Simulation summary

Compound, Space group, Case, Functional, Remark, Surface energy [J/m2]
SnGe2O6, No. 15, "(001) facet, 5.3-Å-thick slab", r2SCAN, -, 1.39
ordered Hf0.75Zr0.25N, No. 12, "(010) facet, 4.8-Å-thick slab", PET-OMat-S (machine-learned potential), -, 2.44
TiCrSe2, No. 164, "(10-10) facet, 12.7-Å-thick slab", MACE-MPA-0 (machine-learned potential), -, 0.45
InAlCO, P3m1, "(11-20) surface, 3.4 Å film", MACE-MPA-0 (machine-learned potential), -, 0.83
CuNiTe2, No. 164, "(10-10) facet, 10.8-Å-thick slab", PBE, -, 0.39
Ta2NbN3, No. 44, "(010) facet, 9.0-Å-thick slab", PBEsol, -, 3.46
WRu, No. 166, "(11-20) facet, 8.3-Å-thick slab", PBE, doubtful: it includes the strain energy of another functional's geometry, 2.70
ZrWC2, No. 187, "(11-20) facet, 7.6-Å-thick slab", PBEsol, -, 2.73